First-principles data

Calculations on 3-hexyne adsorbed on hydroxylated monoclinic HfO2(-111), with 2.3 terminal OH and 2.3 bridging OH per nm² (not dissociated, surface concentration 0.76E14 cm-2) with HSE06-D3//r²SCAN+rVV10 (remark: not checked against measurements) yield an E_slab+ads − E_slab − E_ads,free of -1.02 eV.
Calculations on the step in which adsorbed Rh(CH2CHCH2)(CO)2 and adsorbed H react to give adsorbed Rh(CO)2 and adsorbed CH3CHCH2 on Al/Rh-terminated RhAl(110) with r²SCAN+rVV10//rev-vdW-DF2 (remark: the same calculation in rev-vdW-DF2 missed its lab check; the saddle is only one stage's, and another may be higher; DFT didn't follow the whole path) yield an activation energy relative to the separately adsorbed reactants of 0.84 eV.
Calculations on BaZnGe [#194] (relaxed using the r2SCAN functional) with r²SCAN yield a ρλ along the a axis at constant λ of 57.0 ×10⁻¹⁶ Ω m², a ρ₀λ product along c (constant mean free path approximation) of 137 ×10⁻¹⁶ Ω m² and a resistivity-mean free path product ρλ in the constant-λ approximation (from the orientationally averaged conductivity) of 70.8 ×10⁻¹⁶ Ω m².
With rev-vdW-DF2//r²SCAN+rVV10, we obtain for the reaction Sn(CH3)* + F* + CH4(g) → Sn(CH3)2* + HF(g) at a top Sn atom (originally bonded to 5 O and 1 F) on fluorinated rutile SnO2(110) slab with 9.3 surface F per nm² (surface area of 1.29 nm² per cell) (remark: not checked against measurements; a state may be metastable; sensitive to the slab's thickness) a reaction energy of ligand uptake of 2.83 eV.
With r²SCAN + T-matrix and Boltzmann transport, we obtain for Hf at the Si position (Hf_Si) in zinc-blende SiC (charge q = 0, n_def = 1×10²⁰ cm⁻³) (remark: this method missed its lab check) a LTC at 300 K with a 20 nm boundary MFP of 30.5 W m⁻¹ K⁻¹, a LTC at 300 K with a 100 nm boundary MFP of 65.7 W m⁻¹ K⁻¹ and a LTC at 300 K with a 1000 nm boundary MFP of 98.1 W m⁻¹ K⁻¹.
Calculations on TiO2 in the rutile structure ((100) film clamped to the lattice of SnO2, space group Pnn2, the ideal rutile cell's axes, single domain at 0 K and fixed strain) with GGA-PBEsol (remark: the same calculation in r2SCAN+rVV10 missed its lab check; the cell is polar, so this may be a frozen ferroelectric's response; undoped rutile TiO2 comes out much too soft) yield an average total (electronic + ionic) dielectric constant of 44.3, a total (electronic + ionic) out-of-plane dielectric constant of 44.3, a static εr (E ∥ a) of 44.3, a static relative permittivity along the b axis of 63.3 and a static relative permittivity along the c axis of 25.3.
Calculations on the gas-phase reaction Mo(CO)5 + Si(OH)(CH3)(OSiH3)2 → MoH(OSi(CH3)(OSiH3)2)(CO)5 (second reactant: a molecular model of a silanol beside a methyl; surface modeled: a low-k organosilicate) with r²SCAN-D4//ωB97X-D3(BJ) (remark: not checked against measurements) yield an enthalpy barrier at 298 K with respect to the free reactants on the singlet potential energy surface of 60.5 kJ/mol.
Calculations on N_O in amorphous In-Ga oxide (In:Ga = 3:1) (at an O position whose bonds measured 1.93 and 1.93 Å to Ga and 2.13 Å to In before the defect was introduced) with HSE (remark: a learned potential made the glass; not checked against measurements, and a related check on crystals missed; a single hole may be bound too weakly; one site in one model) yield a (1+/0) donor level below the conduction band of 0.08 eV, a (0/1−) acceptor level below the conduction band of 0.64 eV, a (1+/0) donor level above the valence band of 2.18 eV and a (0/1−) acceptor level above the valence band of 1.62 eV.
With CCSD(T)//ωB97X-D3(BJ), we obtain for the formation of the weakly bound complex CF3SO2⁺ plus free OH and 2 outgoing electrons by electron impact on gas-phase CF3SO3H (parent molecule: trifluoromethanesulfonic acid) (remark: not checked against measurements) a 0 K thermochemical threshold energy of 13.20 eV.
Calculations on an O atom (bonded to 2 In and 2 Zn; 3.39 Å from the defect) at an O vacancy holding one H (charge -1; as H on metal; the missing O was bonded to 1 Ga and 2 Zn; nearest metals Zn at 1.6 Å, Ga at 1.6 Å, Zn at 2.2 Å, Zn at 2.6 Å and In at 3.3 Å) in amorphous In-Ga-Zn oxide (In:Ga:Zn = 2:1:1) with r²SCAN (remark: such values missed their lab check; a learned potential made the glass; the structure isn't a minimum in HSE06; it may ionize in a larger cell; metals trap two of the electrons, and in HSE06 such forms are almost never as stable as charge +1) yield an electric quadrupole coupling constant C_Q of the O-17 nucleus of 2.09 MHz and an electric field gradient asymmetry parameter of 0.54.
With scalar-relativistic r²SCAN, we obtain for an isolated pair of neutral Zn and Sn atoms (lowest electronic state found, spin-unrestricted) a S² expectation value at an internuclear distance of 1.3 Å of 2.01, a S² expectation value at an internuclear distance of 1.4 Å of 2.01, a S² expectation value at an internuclear distance of 1.5 Å of 2.01, a S² expectation value at an internuclear distance of 1.6 Å of 2.01, a S² expectation value at an internuclear distance of 1.8 Å of 2.01 and a S² expectation value at an internuclear distance of 2 Å of 2.01.
Calculations on an α-In2Se3-type monolayer of Ga2S3 in its polar form (the polar form is taken with its fourfold metal below and sixfold above, in an applied vertical field D/ε0, positive upward, atoms held fixed, steps are vacuum above minus below, without the applied field's own drop) with r²SCAN+rVV10 (remark: not checked against measurements) yield a potential step ΔV under a vertical field of 2 V/nm of -120.8 mV.